initially bare Al(111), then modified (added Cl: 14.5 per nm²), recoil ejection of Al2Cl6 from the surface, kick along the outward normal to the group Al2Cl6 as a whole, which has 1 Al-Cl bond to the surface and whose Al lies 1.21 Å below the highest atom, 0.83 nm² cell at 0 K, one trajectory after a recoil of 4.544 eV
functional: r²SCAN molecular dynamics
remark: the fragment may still share charge with the slab where its flight was stopped
angle of its flight from the normal (as the Al2Cl7 comes clear): 2 degrees
kinetic energy of its lateral motion (as the Al2Cl7 comes clear): 0.00 eV
kinetic energy of its rotation and vibration (as the Al2Cl7 comes clear): 0.30 eV
kinetic energy of the slab (as the Al2Cl7 comes clear): 0.18 eV
largest displacement in the slab (as the Al2Cl7 comes clear): 0.67 Å

fluorinated monoclinic HfO2(-111), with 18.3 F per nm², then modified (O replaced by 2 F: 2.3 per nm²), recoil ejection of HfF2 from the surface, kick along the outward normal to the group HfF2 as a whole, which has 5 Hf-F bonds to the surface and whose Hf lies 1.52 Å below the highest atom, 1.31 nm² cell at 0 K, one trajectory after a recoil of 10.04 eV
functional: r²SCAN molecular dynamics
remark: may be off, as the trajectory didn't conserve energy well
angle of its flight from the normal (as the HfF4 comes clear): 45 degrees
kinetic energy of its lateral motion (as the HfF4 comes clear): 0.83 eV
kinetic energy of its rotation and vibration (as the HfF4 comes clear): 2.05 eV
kinetic energy of the slab (as the HfF4 comes clear): 2.00 eV
largest displacement in the slab (as the HfF4 comes clear): 2.10 Å

β-phase Si₃N₄(0001) carrying 6.0 NH₂ and 6.0 NH per nm², subsequently modified by 1.3 added HF per nm², recoil ejection of H from the surface, kick along the outward normal to the H atom and not to its ligands, which has 1 H-F bond to the surface or its ligands and lies 1.54 Å below the highest atom, 1.50 nm² cell at 0 K, one trajectory after a recoil of 7.174 eV
functional: r²SCAN molecular dynamics
angle of its flight from the normal (as the H comes clear): 52 degrees
kinetic energy of its lateral motion (as the H comes clear): 0.88 eV
kinetic energy of the slab (as the H comes clear): 0.41 eV
largest displacement in the slab (as the H comes clear): 0.39 Å